Simulation summary

## SnAl₅Sr₄Ba [P6̄m2]
r2SCAN meta-GGA results
elastic tensor component C11: 66.0 GPa
elastic tensor component C12: 21.8 GPa
elastic tensor component C13: 23.5 GPa
elastic tensor component C33: 61.7 GPa
elastic tensor component C44: 20.0 GPa

## Y₂B₅ [P2₁/c]
r2SCAN meta-GGA results
elastic tensor component C11: 348 GPa
elastic tensor component C12: 15.9 GPa
elastic tensor component C13: 26.0 GPa
elastic tensor component C22: 341 GPa
elastic tensor component C23: 59.5 GPa
elastic tensor component C33: 301 GPa

## Sn₂GaPt₉ [P4/mmm]
r2SCAN meta-GGA results
elastic tensor component C11: 306 GPa
elastic tensor component C12: 190 GPa
elastic tensor component C13: 188 GPa
elastic tensor component C33: 306 GPa
elastic tensor component C44: 81.4 GPa
elastic tensor component C66: 81.6 GPa

## SrFeP₂O₈ [P1̄]
r2SCAN+U results
elastic tensor component C24: -16.3 GPa
elastic tensor component C25: 12.0 GPa
elastic tensor component C26: 0.9 GPa
elastic tensor component C34: -5.4 GPa
elastic tensor component C35: 7.3 GPa
elastic tensor component C36: -0.7 GPa

## NbRhSr₄O₈ [Cmmm]
r2SCAN meta-GGA results
elastic tensor component C11: 235 GPa
elastic tensor component C12: 73.8 GPa
elastic tensor component C13: 124 GPa
elastic tensor component C22: 258 GPa
elastic tensor component C23: 73.3 GPa
elastic tensor component C33: 235 GPa

## Ga₃PdSr [Cmcm]
r2SCAN meta-GGA results
elastic tensor component C44: 42.6 GPa
elastic tensor component C55: 60.5 GPa
elastic tensor component C66: 34.3 GPa

## Co₆Ti₂B [Fm3̄m]
r2SCAN meta-GGA results
elastic tensor component C11: 345 GPa
elastic tensor component C12: 171 GPa
elastic tensor component C44: 123 GPa

## Pt₂Ta [I4/mmm]
r2SCAN meta-GGA results
elastic tensor component C11: 325 GPa
elastic tensor component C12: 284 GPa
elastic tensor component C13: 188 GPa
elastic tensor component C33: 472 GPa
elastic tensor component C44: 98.4 GPa
elastic tensor component C66: 167 GPa

## FeInGaF6 [C2]
r2SCAN+U results
elastic tensor component C11: 75.5 GPa
elastic tensor component C12: 53.6 GPa
elastic tensor component C13: 24.8 GPa
elastic tensor component C22: 70.6 GPa
elastic tensor component C23: 26.2 GPa
elastic tensor component C33: 37.9 GPa

## SnTiCa₂Si₂O₁₀ [P1̄]
r2SCAN meta-GGA results
elastic tensor component C44: 76.2 GPa
elastic tensor component C55: 72.9 GPa
elastic tensor component C66: 84.0 GPa
elastic tensor component C14: -5.5 GPa
elastic tensor component C15: 36.6 GPa
elastic tensor component C16: -51.0 GPa

## ZnMgGe₂O₆ [C2/c]
r2SCAN meta-GGA results
elastic tensor component C44: 82.4 GPa
elastic tensor component C55: 51.3 GPa
elastic tensor component C66: 53.9 GPa
elastic tensor component C15: 40.9 GPa
elastic tensor component C25: 32.9 GPa
elastic tensor component C35: 18.6 GPa

## MnBiTeO₆ [P2₁/c]
r2SCAN+U results
elastic tensor component C44: 60.2 GPa
elastic tensor component C55: 55.7 GPa
elastic tensor component C66: 70.1 GPa
elastic tensor component C15: 17.5 GPa
elastic tensor component C25: -29.5 GPa
elastic tensor component C35: -10.0 GPa

## Zn₃RhY₂ [Cm]
r2SCAN meta-GGA results
elastic tensor component C11: 126 GPa
elastic tensor component C12: 70.8 GPa
elastic tensor component C13: 65.4 GPa
elastic tensor component C22: 141 GPa
elastic tensor component C23: 76.5 GPa
elastic tensor component C33: 108 GPa

## Fe₂La₃P₂N₃ [I4/mmm]
r2SCAN meta-GGA results
elastic tensor component C11: 273 GPa
elastic tensor component C12: 103 GPa
elastic tensor component C13: 85.5 GPa
elastic tensor component C33: 320 GPa
elastic tensor component C44: 88.1 GPa
elastic tensor component C66: 108 GPa

## BaMg2Au [Cmcm]
r2SCAN meta-GGA results
elastic tensor component C11: 57.2 GPa
elastic tensor component C12: 23.4 GPa
elastic tensor component C13: 31.9 GPa
elastic tensor component C22: 36.8 GPa
elastic tensor component C23: 17.4 GPa
elastic tensor component C33: 62.1 GPa

## Hf₃O₃N₂ [Cmc2₁]
r2SCAN meta-GGA results
elastic tensor component C44: 96.4 GPa
elastic tensor component C55: 95.8 GPa
elastic tensor component C66: 39.5 GPa